Simulation summary

Compound; Symmetry; Case; Method; Remark; Result
a free-standing (100) film of 6 cation layers cut from polar orthorhombic (Pca21) ZrO2; -; polar axis c, with 2 H2O taken up on each face per 26 Å² cell; one-shot HSE06 on r2SCAN+rVV10 orbitals and geometries; "not checked against measurements; sensitive to the arrangement of H; the k-mesh can miss a band edge"; "ionisation energy (mean of both faces) 7.16 eV; mean electron affinity of the two faces 1.38 eV; calculated band gap (counting any surface states) 5.78 eV"
adlayer of oxygen atoms on the Ni/Si-terminated NiSi(010) slab (bulk lattice parameters b < a < c); -; in-plane cell area 1.16 nm²; RPBE//rev-vdW-DF2; not checked against measurements; "adsorbate formation energy averaged over the layer, 0.9 nm⁻², with the chemical potential set by O2(g) -3.25 eV; adsorbate formation energy averaged over the layer, 3.5 nm⁻², with the chemical potential set by O2(g) -3.24 eV"
InGaZnO4 in the amorphous state; -; O atom (bonded to 1 In, 1 Ga and 1 Zn at 1.78 to 2.07 Å), defect-free quenched configuration #1; r2SCAN; "such values missed their lab check; a learned potential made the glass"; "oxygen-17 quadrupolar coupling C_Q 5.08 MHz; quadrupolar asymmetry parameter η_Q 0.75"
wurtzite GaN; P63mc; Fe on Ga's site next to a vacancy of N, charge 0, spin 2, about Cs symmetry, nucleus: Ga with 4 N at 1.95 Å, 3.22 Å from the atom with the most spin; DD-PBE0 on HSE06 geometries; the isotropic part lacks core polarization; "isotropic hyperfine parameter a(⁶⁹Ga) 11.5 MHz; Ga-69 dipolar hyperfine constant A_dip (A∥ = A_iso + 2A_dip) 1.05 MHz"